Calculated properties

HSEsol run on SiSn (C2/c) finished: highest Γ-point phonon frequency of the simulation cell = 492.3 cm-1
MACE-MPA-0 (machine-learned potential) run on orthorhombic ordered LaAu2Zn0.5Cd1.5 (C222, no. 21) finished: highest Γ-point phonon frequency of the simulation cell = 152.0 cm-1, formation energy referenced to the I4/mmm phases of LaAu2Zn2 and LaAu2Cd2 = 8.197 meV atom⁻¹
GGA-PBEsol run on tetragonal ScLiK2I6 (I4/m, no. 87) finished: highest Γ-point phonon frequency of the simulation cell = 238.1 cm-1
HSE run on monoclinic Ag2Pt3PdS6 (C2/m, no. 12) finished: highest Γ-point phonon frequency of the simulation cell = 367.4 cm-1, formation energy referenced to the P-3m1 phases of Pd2AgS3 and Pt2AgS3 = -8.899 meV atom⁻¹